{"compound": "MgBi2O6", "space_group": "Cmmm", "method": "PBEsol+D3(BJ)", "remark": "doubtful: it includes the strain energy of another functional's geometry", "total-energy difference E − E(ordered P42/mnm) [meV atom⁻¹]": 50.37}
{"compound": "orthorhombic PdTa₂O₆", "space_group": "Cmmm", "method": "LAK", "remark": "doubtful: it includes the strain energy of another functional's geometry", "total-energy difference E − E(ordered P42/mnm) [meV atom⁻¹]": 50.23}